DFT results

[optB88-vdW//rev-vdW-DF2] Al(CH3CH(CH2)CH3)2* → Al(CH3CH(CH2)CH3)* + CH3CH(CH2)CH3* on the Al/Ni-terminated NiAl(110) surface (remark: this method puts whole depositions too far uphill): ΔrE for separately adsorbed species = 0.46 eV
[r2SCAN+rVV10//rev-vdW-DF2] the reaction cyclo[CH2CH2CH2CH2CH2CH]* → cyclo[CH2CH2CH2CH2CHCH]* + H* on Mo(111) (remark: not checked against measurements): ΔrE for separately adsorbed species = -0.48 eV
[r2SCAN+rVV10//rev-vdW-DF2] chlorine transfer from adsorbed SiCl2I2 to the Si-terminated (10-11) surface of hexagonal MoSi2 to form adsorbed SiClI2 (remark: not checked against measurements; the surface itself rearranges): ΔrE for separately adsorbed species = -1.33 eV
[r2SCAN+rVV10//rev-vdW-DF2] SiF2N(CH3)2* ⟶ N(CH3)2* + SiF2* dissociation on the mixed Ru/Si-terminated (110) facet of RuSi (CsCl type) (remark: not checked against measurements): ΔrE for separately adsorbed species = 1.00 eV